DFT results

At the DFT (r2SCAN) level, CoNi₂Sn₄ (#12) shows a wavelength of the dip in reflectivity of 480 nm and a dip reflectance of 47 %.
According to r²SCAN+rVV10, PtTi2Se6 (C2/m) has a wavelength of the dip in reflectivity of 540 nm and a dip reflectance of 36 %.
According to r²SCAN+rVV10, Nb₂IrTe₆ (#12) has a wavelength of the dip in reflectivity of 570 nm and a dip reflectance of 34 %.
At the DFT (r2SCAN) level, Ba3Ru(CN)3 (P63/m) shows a wavelength of the dip in reflectivity of 720 nm and a dip reflectance of 22 %.
At the DFT (r2SCAN) level, Sc6Ru5Rh (Immm) shows a wavelength of the dip in reflectivity of 670 nm and a dip reflectance of 32 %.
According to DFT (r2SCAN), Dy2Zn17 (R-3m) has a wavelength of the dip in reflectivity of 600 nm and a dip reflectance of 58 %.
According to DFT (r2SCAN), La₄Pt₃Ag (#25) has a wavelength of the dip in reflectivity of 510 nm and a dip reflectance of 40 %.
According to DFT (r2SCAN), LaRuZnGa2 (P4/mmm) has a wavelength of the dip in reflectivity of 630 nm and a dip reflectance of 41 %.